Calculated properties

Crystal  Symmetry  Case  Theory  Remark  CBM effective mass [mₑ]
CH4N2O  #113  at a pressure of 3 GPa  rVV10  -  0.73
Pt4Zr3Sb4  #121  -  TASK  -  0.47
LuF3  #194  -  DFT-r2SCAN  -  0.45
NaLiInGaS4  P1  -  DFT-PBEsol  -  0.32
Si2S3Se  P-1  P-1 order with 50% unlike pairs  r2SCAN+D4  -  0.91
AgYSSe  #4  at a pressure of 8 GPa  LAK  -  0.70
NaCu2VSe4  P-42m  -  DFT-PBEsol  doubtful  2.47
C2N2S3  #62  at a pressure of 4 GPa  HSE12s  -  0.73
Ga2STe2  #12  +3.6% [001]/[010] shear strain  rev-vdW-DF2  -  0.28
Ca2AlSbO6  Fm-3m  -  DFT (LDA)  -  0.34
HgCd3Se2Te2  #38  -  DFT-r2SCAN  -  0.05
MoSr3O6  #14  -  DFT-PBEsol  -  0.97
B3 BeS  -  -  DFT-PBEsol  -  0.36
Cd2Pb4Se3S3  P1  -  WC  doubtful  0.22
AlCa2AgTe4  #121  -  DFT-PBEsol  -  0.20
Hg4Mg4S7Se  #156  -  DFT-HSE06  -  0.16
SiH3F2NOS  P-1  at 0.5 GPa  rVV10  -  1.11
InK2H5  #123  -  DFT-r2SCAN  -  0.41
WTiCdO6  #163  -  OFR2  doubtful  1.50
Mo4SSe6Te  #8  -  GFN1-xTB (tight binding)  doubtful: it relaxed to a cell whose proportions differ from the given one's by over 8%  0.95
Al2InP3  #12  at a pressure of 1.5 GPa  DFT-PBEsol  doubtful  0.21
InAlS2  I-42d  -  mBJ+SOC  -  0.47
BeMgSi2As4  #82  (001) plane strained biaxially by -1%  DFT-r2SCAN  doubtful  0.36
GeClF3  #36  at a pressure of 3 GPa  r2SCAN+rVV10  -  0.58